1. MgS2 (R-3m): GGA-PBEsol V/N 20.2 Å³ per atom